bare (101̄0) face of GaN, N atom (in C6H16NSi; bonded to 2 C and Si, and to Ga of the surface) of reacted SiH3(NiPr2) (split into C6H16NSi (on Ga and N) and H (on Ga)), at a coverage of 1.01/nm²; PBEsol ΔSCF on r2SCAN+rVV10 geometries (remark: its lab check passed, but had no case like this; other products may be lower); core-level N 1s binding energy (from the vacuum level of the adsorbate-free surface, calibrated to one measured line): 404.53 eV; core-level N 1s binding-energy shift (relative to the substrate's own line): 2.45 eV
Ge(100)-(2×1) slab with one OH at the same end of every dimer in a row and one H at the opposite end, N atom (in C6H18N3Zr; bonded to 2 C and Zr; one of 3 alike) of the adsorbed product of the step O-H* + Zr(NMe2)4 → O-Zr(NMe2)3* + HNMe2, at a coverage of 0.78/nm²; PBEsol ΔSCF on r2SCAN+rVV10 geometries (remark: its lab check passed, but had no case like this; the product may have lower forms); core-level N 1s binding energy (from the vacuum level of the adsorbate-free surface, calibrated to one measured line): 402.71 eV
pristine cobalt (0001) substrate, N atom (bonded to 3 Co of the surface) of adsorbed atomic N, at a coverage of 1.19/nm²; PBEsol ΔSCF on r2SCAN+rVV10 geometries; core-level N 1s binding energy (from the Fermi level, calibrated to one measured line): 396.77 eV
a-HfO₂ with OH coverage of 6.7 nm⁻², N atom (bonded to 2 C and Mo; accepting an H bond from O) of intact adsorbed Mo(NMe2)4, at a coverage of 0.84/nm²; r2SCAN ΔSCF on r2SCAN+rVV10 geometries (remark: its lab check passed, but had no case like this; one small patch, and a learned potential made the glass; a lower magnetic state wasn't used; at best metastable, as a reacted form is lower); core-level N 1s binding energy (from the vacuum level of the adsorbate-free surface, calibrated to one measured line): 402.19 eV
AlN(101̄0) with coadsorbed NH₂ and H, one on each first-layer Al and N atom, respectively, surface N atom (bonded to 2 H and Al, and to Al of the adsorbate; donating 2 H bonds to N; 0.1 Å above the adsorbate-free surface's top heavy atom) beside intact adsorbed AlMe3, at a coverage of 1.08/nm²; PBEsol ΔSCF on r2SCAN+rVV10 geometries (remark: its lab check passed, but had no case like this); core-level N 1s binding energy (from the vacuum level of the adsorbate-free surface, calibrated to one measured line): 402.70 eV; core-level N 1s binding-energy shift (relative to the substrate's own line): 1.76 eV
F-covered α-cristobalite SiO₂(101) (F coverage = 4.9 nm⁻²), N atom (bonded to 2 C and Sn; one of 3 alike) of intact adsorbed Sn(NMe2)4, at a coverage of 0.61/nm²; HSE06 ΔSCF on r2SCAN+rVV10 geometries (remark: its lab check passed, but had no case like this); core-level N 1s binding energy (from the vacuum level of the adsorbate-free surface, calibrated to one measured line): 404.27 eV
bare (100) face of TiN, N atom (in H3N2; bonded to 2 H and N, and to Ti of the surface) of the adsorbed product of the step N2H4 → NHNH2* + H* (N2H4 dissociates at a bond to H), at a coverage of 0.86/nm²; PBEsol ΔSCF on r2SCAN+rVV10 geometries (remark: its lab check passed, but had no case like this; the program warned about the relaxation's electronic state; the product may have lower forms); core-level N 1s binding energy (from the Fermi level, calibrated to one measured line): 400.72 eV; core-level N 1s binding-energy shift (relative to the substrate's own line): 3.28 eV
H-covered Ru(0001) (θ = 1 ML, fcc sites), N atom (bonded to H, C and Si; one of 2 alike) of intact adsorbed SiH2(NHtBu)2, at a coverage of 0.63/nm²; r2SCAN ΔSCF on r2SCAN+rVV10 geometries (remark: its lab check passed, but had no case like this; at best metastable, as a reacted form is lower); core-level N 1s binding energy (from the Fermi level, calibrated to one measured line): 397.80 eV